Computed values

crystal & symmetry & case & functional & result & lab value \\
\hline
molybdenum ditelluride & P$\bar{6}$m2 & scandium at the molybdenum position (ScMo) (site 2 of 3), 1 out of 12 & r2SCAN+rVV10 & cell length a 3.580 Å; c 28.54 Å; average distance from the dopant site to its 6 nearest neighbors 2.844 Å; change in average atomic volume 1.266 % & - \\
Hf$_4$PSi & P4/mcc & vanadium at the hafnium position, 1 out of 16 & r2SCAN & cell length a 6.394 Å; c 5.210 Å; average distance from the dopant site to its 15 nearest neighbors 3.093 Å; change in average atomic volume -1.695 % & - \\
2H-CuAlO2 & P63/mmc & Zn substituting for Cu, 1 in 8 & r2SCAN & cell length a 2.842 Å; c 11.41 Å; average distance from the dopant site to its 2 nearest neighbors 1.971 Å; change in average atomic volume 0.805 % & - \\
Ti5Si3 & P63/mcm & - & r2SCAN & cell length a 7.445 Å; c 5.111 Å & a = 7.44, c = 5.14 Å (D8_8) \\
Bi3Sb3Se2Te7 & Cm & As substituting for Se (next to 1 Bi and 2 Sb), 1 in 6 & r2SCAN+D3(BJ) & cell length a 22.17 Å; unit-cell edge length b 4.262 Å; c 10.62 Å; average distance from the dopant site to its 3 nearest neighbors 2.768 Å; change in average atomic volume -1.076 % & - \\
C$_2$SSeTi$_4$ & P$\bar{6}$m2 & - & r2SCAN & cell length a 3.234 Å; c 11.42 Å & - \\
CCo$_3$Ga & Pm$\bar{3}$m & - & r2SCAN & cell length a 3.695 Å & - \\
AGSe & P$\bar{4}$m2 & cadmium at the gallium position (CdGa), 1 out of 8 & r2SCAN & cell length a 3.989 Å; c 6.314 Å; average distance from the dopant site to its 4 nearest neighbors 2.650 Å; change in average atomic volume 1.282 % & - \\
RhZnBi4 & P4/mmm & - & r2SCAN & cell length a 4.791 Å; c 6.962 Å; D$_{calc}$ 10.44 g/cm³; mean nearest-neighbour distance 2.925 Å; mean nearest-neighbour (NN) distance of zinc for a coordination number of 8 3.017 Å & - \\
MgO$_7$Si$_2$Sn & C2 & - & r2SCAN & cell length a 6.489 Å; unit-cell edge length b 8.375 Å; c 4.686 Å & - \\
tetragonal dichromium boride & - & titanium at the chromium position (TiCr), 1 out of 16 & r2SCAN & cell length a 5.136 Å; c 4.282 Å; average distance from the dopant site to its 15 nearest neighbors 2.561 Å; change in average atomic volume 1.978 % & - \\
ordered LaGa$_{0.5}$Al$_{2.5}$ & Amm2 & - & r2SCAN & cell length a 4.575 Å; unit-cell edge length b 6.696 Å; c 11.65 Å; D$_{calc}$ 4.491 g/cm³; mean nearest-neighbour distance 2.852 Å; mean nearest-neighbour (NN) distance of aluminum for a coordination number of 6 2.761 Å & - \\
zinc(II) oxide & F$\bar{4}$3m & phosphorus at the oxygen position (PO), 1 out of 16 & r2SCAN & cell length a 4.606 Å; average distance from the dopant site to its 4 nearest neighbors 2.250 Å; change in average atomic volume 3.520 % & - \\
Al$_3$BaCu$_2$ & Cmcm & zinc at the copper position (ZnCu), 1 out of 8 & r2SCAN & cell length a 10.92 Å; unit-cell edge length b 8.171 Å; c 5.173 Å; average distance from the dopant site to its 8 nearest neighbors 2.611 Å; change in average atomic volume 0.924 % & - \\
AlBNP & Pmc2$_1$ & - & r2SCAN & cell length a 3.227 Å; unit-cell edge length b 5.722 Å; c 5.014 Å & - \\
Cu$_3$Ni$_4$Ti & Fmmm & vanadium at the titanium position, 1 out of 4 & r2SCAN & cell length a 5.148 Å; unit-cell edge length b 5.151 Å; c 13.59 Å; average distance from the dopant site to its 12 nearest neighbors 2.494 Å; change in average atomic volume -0.613 % & - \\
GaAl2N2As & P1 & - & r2SCAN & cell length a 3.396 Å; unit-cell edge length b 5.564 Å; c 9.203 Å & - \\
GaIn$_6$ & C2/m & silicon at the indium position (SiIn) (next to 2 Ga and 10 In), 1 out of 24 & PBEsol & cell length a 10.50 Å; unit-cell edge length b 4.227 Å; c 7.757 Å; average distance from the dopant site to its 12 nearest neighbors 3.236 Å; change in average atomic volume -1.165 % & - \\
Ba$_3$LaMg$_4$ & P4/mmm & - & r2SCAN & cell length a 4.248 Å; c 17.29 Å & - \\
Sc3Te4 & Cmmm & Cl substituting for Te (5-fold site), 1 in 16 & r2SCAN & cell length a 8.339 Å; unit-cell edge length b 11.53 Å; c 4.112 Å; average distance from the dopant site to its 5 nearest neighbors 2.955 Å; change in average atomic volume -1.145 % & - \\
CNSi$_2$Ti$_4$ & P$\bar{3}$m1 & - & r2SCAN & cell length a 3.010 Å; c 12.79 Å & - \\
MgTa2O6 & P42/mnm & Re substituting for Ta, 1 in 8 & r2SCAN & cell length a 4.712 Å; c 9.196 Å; average distance from the dopant site to its 6 nearest neighbors 1.969 Å; change in average atomic volume -0.481 % & - \\
AuCo$_2$S$_4$ & I4$_1$/amd & copper at the gold position (CuAu), 1 out of 4 & r2SCAN & cell length a 6.790 Å; c 9.623 Å; average distance from the dopant site to its 4 nearest neighbors 2.272 Å; change in average atomic volume -1.677 % & - \\
Hf$_3$O$_8$Sn & P2 & - & HSE06 & cell length a 4.879 Å; unit-cell edge length b 5.729 Å; c 5.221 Å & - \\